First-principles data

Q: What does RPBE + transition-state theory with r2SCAN vibrations give for interstitial Au in AuAl [P21/m] (cell with β = 92°) (remark: the same calculation in r2SCAN missed its lab check on diffusion in compounds)?
A: The log10 of the defect diffusion coefficient along the b axis in cm²/s at 300 °C is -6.2.

Task: estimate the rev-vdW-DF2//r2SCAN+rVV10 result for SiH(NMe2)3 adsorbed on β-Si3N4(0001) with 6.0 NH2 and 6.0 NH per nm² (coverage 0.67 × 10¹⁴ cm⁻², molecular state) (remark: not checked against measurements).
Answer: adsorption energy E_ads (negative = exothermic) -0.58 eV

Task: estimate the rev-vdW-DF2 result for SiFCH3 adsorbed on the Si-terminated (112) surface of tetragonal MoSi2.
Answer: shortest Si_ads–Si_surf distance 2.29 Å, smallest bond length between Si of the adsorbate and Mo of the surface 2.57 Å, intramolecular C–H bond length of the adsorbed species 1.10 Å, intramolecular C–Si bond length of the adsorbed species 1.87 Å and intramolecular Si–F bond length of the adsorbed species 1.63 Å

Task: estimate the HSE result for a H atom occupying an O lattice site in ferroelectric LiTaO3.
Answer: shortest H–Ta bond length, q = +1 2.04 Å, displacement of H from the lattice site in charge state +1 0.09 Å, shortest H–Ta bond length, q = 0 1.97 Å and displacement of H from the lattice site in charge state 0 0.05 Å

Q: What does r²SCAN give for an O atom (bonded to 1 In, 1 Ga and 1 Zn; 3.67 Å from the defect) at interstitial H (charge -1; as H on metal; nearest metals Zn at 1.7 Å, In at 1.9 Å, Zn at 2.9 Å, In at 2.9 Å and In at 3.4 Å) in amorphous InGaZnO4 of low density (5.53 g/cm³) (remark: such values missed their lab check; a learned potential made the glass; usually not the lowest form at this charge)?
A: The ¹⁷O quadrupole coupling constant (C_Q) is 4.00 MHz and the EFG asymmetry parameter η is 0.50.

Task: estimate the DD-RSH-CAM result for P in an interstitial position in In3AlAs4 [P-43m] (alloy with ordered site occupancies) (remark: a lower state may be missing; this method missed its lab check on levels).
Answer: zero-phonon energy for hole capture at a centre of charge 0 0.87 eV and Franck-Condon shift dFC for capture of a hole by a center of charge 0 0.76 eV

Task: estimate the r²SCAN result for an As–H defect pair (As_N–H_i) in alpha-GaN (charge +1, Cs symmetry, local vibrational mode: the 2nd highest of 4, a bend or wag of H across its bond to N).
Answer: harmonic vibrational frequency 1153 1/cm, harmonic vibrational frequency (72-site supercell, single k-point) 1200 1/cm, wavenumber ν̃ in the harmonic approximation for ²H on the defect's H site 848 1/cm and harmonic vibrational frequency with one ¹⁴N atom 1.03 Å from the defect's H replaced by ¹⁵N 1151 1/cm

Task: estimate the r²SCAN result for an extra antimony atom in porous organosilicate glass (SiCOH) with a 2:3 methyl-to-Si ratio (defect charge +2, energetically preferred site of each cell, arithmetic mean over cells) (remark: the glass is a bond-switching model).
Answer: QTAIM charge of Sb 1.20 e and total magnetic moment 1 Bohr magnetons

Q: What does PW6B95-D3(BJ) on a saddle from the learned potential OrbMol-v2 give for the reaction RhCl(CO)2(g) + SiHCl3(g) → Rh(SiCl3)(CO)2(g) + HCl(g) (remark: not checked against measurements; DFT didn't confirm this saddle)?
A: The electronic energy of the singlet transition state relative to the separated reactants is 110.2 kJ/mol.

Task: estimate the GGA-PBEsol result for wurtzite AlN alloyed with In at 8.33% of the cation sites (film orientation (0001), +3% biaxial strain, Al44In4N48 simulation cell, one quasi-random structure) (remark: not checked against measurements).
Answer: piezoelectrically stiffened longitudinal sound velocity along the c axis 9.33 km/s

Task: estimate the RPBE-D3//r2SCAN+rVV10 result for CF2 on Ge(100)-(2×1) where every dimer carries one OH on one atom and one H on the other, the OH always on the same side of the row (coverage 0.78 × 10¹⁴ cm⁻², molecular state) (remark: not checked against measurements; at best metastable, as a reacted form is lower in r2SCAN+rVV10).
Answer: adsorption energy E_ads (negative = exothermic) -0.29 eV

Q: What does r2SCAN+rVV10 give for a short-circuited Mo(110)/Hf0.5Zr0.5O2(001)/Mo(110) capacitor with a polar Pca2_1 film (8 cation planes thick, ordered alloy, bcc Mo strained to fit the film, abrupt single-domain model, polarization counted from cubic fluorite, polarized from bottom to top, with one O vacancy between cation planes 3 and 4 from the bottom, on a site that is threefold in the bulk, one per 79 Å², neutral cell) (remark: not checked against measurements; the defect is spread over several sites)?
A: The minimum vacancy–zirconium separation after structural relaxation is 2.32 Å, the minimum vacancy–oxygen separation after structural relaxation is 1.53 Å and the minimum vacancy–hafnium separation after structural relaxation is 2.25 Å.

Task: estimate the ωB97M-V//PBE0-D3(BJ) result for the gas-phase reaction Al(N(CH3)2)Br2 → Al(CH3NCH2)Br2 + H (remark: not checked against measurements).
Answer: enthalpy change for the reaction at 298 K 383.4 kJ/mol

Q: What does RPBE on rescaled rev-vdW-DF2 geometries give for C substituting for one Si atom at a depth of 3.4 Å in Si/Ti-terminated TiSi(210) (axes b < c < a) (remark: the same calculation in rev-vdW-DF2 missed its lab check on pure metals)?
A: The formation energy of substitutional C at the Si site with respect to CH4(g) − 2 H2(g) and Si(s) is 3.14 eV and the ΔE_seg (this site minus the equivalent site at 5.0 Å depth) is -0.20 eV.

Q: What does r2SCAN on r2SCAN+rVV10 geometries give for the reaction Si-O + HF → Si-F + H-O of one molecule with one Si-O bond in amorphous phase of Hf2Si2O5N2 (at one 1.6 Å bond picked for a low transition state, with the attacked Si bonded to 3 O and 1 N, and the leaving O to 1 Si and 1 Hf at an angle of 137° to the bond) (remark: barely checked against measurements; a learned potential made the glass; other bonds change too; probably about 0.2 eV too low, to judge by coupled cluster on molecules; the search is unsure in glasses with a metal; the highest of 2 saddles; includes the molecule's move from another atom, where it may react more easily; the attacked bond doesn't fully break)?
A: The ΔE‡ relative to the molecule's lowest minimum beside the bond is 0.06 eV.

Q: What does r2SCAN ΔSCF on r2SCAN+rVV10 geometries give for a surface Ru atom (bonded to 9 Ru, and to O of the adsorbate; 0.1 Å above the adsorbate-free surface's top heavy atom; one of 3 alike) beside intact adsorbed Hf(OMe)4 on clean Ru(0001) (adsorbed at a surface density of 0.99 × 10¹⁴ per cm²) (remark: its lab check passed, but had no case like this)?
A: The Ru 3d5/2 core-level binding energy relative to EF (calibrated against one experimental peak) is 279.89 eV, the ΔEB(Ru 3d5/2) relative to the substrate line is -0.10 eV, the initial-state contribution to the substrate-referenced ruthenium 3d5/2 binding-energy shift is -0.04 eV and the ΔBE_final(Ru 3d5/2) vs. substrate peak is -0.06 eV.

Q: What does r2SCAN on r2SCAN+rVV10 geometries give for a free-standing Hf0.5Zr0.5O2 slab (parent phase: polar orthorhombic Pca21, orientation: (011), cation layers: 10) (polar c axis, layer-by-layer Hf/Zr ordering, no adsorbates) (remark: not checked against measurements; includes the effect of the field from its faces' net charge; it may have no barrier to the lower form; only metastable)?
A: The surface excess energy per unit area relative to the parent crystal, averaged over both sides is 1.955 J/m² and the E − E(bulk monoclinic P21/c) is 512.0 meV per cation.

Task: estimate the r²SCAN result for Pd on Al's site in α-Al2O3 [R-3c] (net spin 2 μB at charge -1 and 1 μB at charge -2) (remark: such values missed their lab check).
Answer: Franck–Condon relaxation energy in charge state -1 after a vertical transition from charge state -2 1.46 eV, Huang–Rhys factor in charge state -1, starting from the geometry of charge state -2 33, effective phonon energy at charge -1, -1/-2 configuration coordinate 36 meV, Franck–Condon relaxation energy in charge state -2 after a vertical transition from charge state -1 1.45 eV, Huang–Rhys factor in charge state -2, starting from the geometry of charge state -1 36 and effective phonon energy at charge -2, -1/-2 configuration coordinate 33 meV

Q: What does rev-vdW-DF2 give for Mo single atom on a free-standing 1H-TaS2 monolayer with a single O-for-S substitution in the top S layer (remark: the same calculation in r2SCAN+rVV10 missed its lab check)?
A: The Eb at the lowest-energy site, relative to the free atom (positive = bound) is 5.82 eV, the relative energy of the permeation transition state (reference: isolated atom) is -2.96 eV, the energy of the Mo atom at its global minimum site, bulk Mo as reference is 0.94 eV, the ΔETS for passing through the sheet (ref. bulk Mo) is 3.80 eV, the energy change from an adatom on the pristine sheet to the most stable site is -0.80 eV and the ΔETS for passing through the sheet (ref. adatom on pristine sheet) is 2.05 eV.

Q: What does ωB97M-V/C-PCM//B3LYP-D4 with no outer waters give for [MoO2(OH)2(H2O)](aq) + C3H6O3(aq) = [MoO2(C3H5O3)(OH)(H2O)](aq) + H2O (ligand, in any protonation state: L-lactate) (remark: not checked against measurements, and ωB97M-V/SMD's mean absolute error on binding constants is 8.1 log units)?
A: The log_10 K (25 °C) is 2.4.

Q: What does HISS give for a regular Si-N bond near the interface of Si3N4 on Si(001) (0.5 Å into the Si from interface 1, total charge 0, reaction: Si-N + H2 → Si-H + H-N) (remark: one path at one site in one model; not checked against measurements)?
A: The formation energy of the initial state from the neutral site and gas-phase H2 is 0.22 eV, the saddle-point energy relative to the neutral site and H2 at infinite separation is 1.81 eV and the formation energy of the final state from the neutral site and gas-phase H2 is -0.05 eV.

Task: estimate the B3LYP-D4/C-PCM result for the intermediate in the aqueous cleavage of the Si-F bond of Si(OSiH3)3-F (a cluster model of fluorinated SiO2) by HO2⁻ (keeping its O-O bond) (3 further explicit waters, etchant at 1 mol/L, associative path; at this point: adduct).
Answer: distance between the central Si and the leaving F 1.764 Å

Task: estimate the (RPA+rSE)@PBEsol//r2SCAN+rVV10 result for the reaction HF(g) → HF(surface, split or whole) on initially bare GaAs(110), after adsorbing 0.7 HF per nm² (1.35 nm² cell) (remark: r2SCAN+rVV10 missed its lab check on metals).
Answer: mean reaction energy between zero coverage and this coverage -1.05 eV

Q: What does r2SCAN+rVV10 give for H2 adsorbed on clean Cu(111) (0.88 nm² supercell)?
A: The change in the cell's dipole moment on adsorption (positive if its positive end points outward) is 0.03 e Å, the ΔΦ_ads is -0.04 eV, the vibrational zero-point term in the adsorption energy is 0.02 eV and the entropy of adsorption in the harmonic approximation at 250 °C and 1 bar is -46 J/(mol K).

Task: estimate the r2SCAN+rVV10 result for BCl3 adsorbed on fluorinated bixbyite Y2O3(111), with 3.1 bridging F per nm² (coverage 0.52 per nm², intact).
Answer: substrate deformation energy E_def,sub 0.78 eV, adsorbate deformation energy 2.37 eV, interaction energy between the deformed adsorbate and the deformed surface -6.21 eV, nonlocal vdW term of the adsorption energy -0.38 eV, ΔZPVE upon adsorption 0.03 eV and highest adsorbate harmonic frequency 1105 1/cm

Q: What does rev-vdW-DF2//r2SCAN+rVV10 give for the removal of one surface atom as AlI3(g) on initially bare Al(111), after adsorbing 7.3 I per nm² (0.83 nm² cell) (remark: not checked against measurements; a rebuilt layer, which a real surface needn't reach; an upper bound)?
A: The removal energy of the most easily removed site found, with surface species providing any ligands is 1.18 eV.

Task: estimate the RPBE result for LaPt [Cmcm] (remark: not checked against measurements).
Answer: a-axis Drude plasma energy squared 24.5 eV², square of the intraband plasma energy along the b axis 18.0 eV² and square of the intraband plasma energy along the c axis 33.1 eV²

Task: estimate the HSE06 on r2SCAN+rVV10 geometries result for zinc blende Ga0.75Sc0.25N with In on 16.7% of the cation sites (stress-free, one quasi-random Ga28Sc12In8N48 cell) (remark: this method missed its lab check).
Answer: computed electronic band gap (counting any defect levels) 3.01 eV

Q: What does r2SCAN + T-matrix and Boltzmann transport give for a Cl atom occupying a N lattice site in cubic BN (q = +2, n_def = 1 × 10²⁰ cm⁻³, no scattering by free carriers) (remark: this method missed its lab check on dopants that give free carriers; the defect's scattering is probably a little low)?
A: The 300 K lattice thermal conductivity with phonon MFPs boundary-limited to 20 nm is 55.1 W m-1 K-1, the 300 K lattice thermal conductivity with phonon MFPs boundary-limited to 100 nm is 133 W m-1 K-1 and the 300 K lattice thermal conductivity with phonon MFPs boundary-limited to 1000 nm is 258 W m-1 K-1.

Q: What does HSE06 on r2SCAN geometries give for an O atom (bonded to 1 In and 2 Ga; 2.86 Å from the defect) at an O vacancy holding one H (charge +1; as H on metal; the missing O was bonded to 2 In, 1 Ga and 1 Zn; nearest metals Ga at 1.8 Å, In at 2.1 Å, Zn at 2.5 Å, In at 2.5 Å and In at 3.6 Å) in amorphous InGaZnO_x (In/Ga/Zn molar ratio 2/3/1) (remark: such values missed their lab check; a learned potential made the glass)?
A: The ¹⁷O quadrupole coupling constant (C_Q) is 4.64 MHz.

Task: estimate the rev-vdW-DF2 result for PO* dissociation to O* and P* on the Al/Ir-terminated IrAl(110) surface.
Answer: O–P distance in the transition state, breaking bond 2.06 Å, modulus of the imaginary harmonic frequency of the transition structure on a rigid slab 199 1/cm, net QTAIM charge on the adsorbate in the transition state -1.03 e and ZPE correction to the forward barrier -0.04 eV

Task: estimate the CCSD(T)//ωB97X-D3(BJ) result for the gas-phase dissociative electron attachment e⁻ + TaI4 → TaI3⁻ + I (remark: not checked against measurements).
Answer: minimum energy thermochemically required for the reaction at 0 K 1.11 eV